Computed values

HISS gives HgPb2S2I2 (space group C2/m) (remark: doubtful) a conduction-band effective mass of 0.37 m_0.
PBEsol+DMFT gives the Ge_{O} defect (next to 1 Mg and 2 Mo) in wolframite-type MoMgO4 (1 in every 16 substituted) a max. long-lived d moment (PM state) of 0.843 μ_B and a largest instantaneous d-shell magnetic moment of 1.663 μ_B.
vdW-DF-cx predicts that ordered Cd0.375Zn0.625Se0.5Te0.5 (space group R3m) (remark: doubtful: it includes the strain energy of another functional's geometry) has an enthalpy of formation of -0.40 eV per atom.
r²SCAN gives a sheet of SrGe2As2 (space group R-3m) (1-layer) an E_vac − E_VBM of 4.62 eV.